First-principles data

Formula  Case  Functional  Remark  Harmonic wavenumber [cm-1]
amorphous SiO2 with 4.1 OH per nm²  band of the torsion of OH bonded to Si (mixed with the bend of OH bonded to Hf and Si; one mode per cell) at the reacting site before the step O-H* + (O)2HfCl2* → (O)3HfCl* + HCl (earlier: HfCl4 binds at O-H and loses Cl as HCl, then the grafted group loses Cl as HCl to another O-H), 1.5 nm² cell  DFT-PBEsol  such values missed their lab check in r2SCAN+rVV10; one small patch, and a learned potential made the glass  509
bare Si(001) slab with the (2×1) reconstruction  band of the twist of SiH2 bonded to two Si (mixed with the motion of the slab's own bonds; one mode per cell) at the reacting site after the step SiH2(g) → SiH2* (at the two atoms of one dimer (bare Si and bare Si)), 2.4 nm² cell  DFT-PBEsol  the product may have lower forms  524